r2SCAN meta-GGA gives La3InO6 (#36) an isochoric specific heat capacity (298 K) of 0.336 kJ/(kg K).

r2SCAN meta-GGA predicts that Mg2ScSbO6 (#146) (remark: signs depend on the cell's orientation) has a r33 of 3.80 pm/V, a r13 of -1.70 pm/V, a r22 of -1.33 pm/V, a r11 of 0.65 pm/V, a r51 of -0.41 pm/V and a r41 of 0.40 pm/V.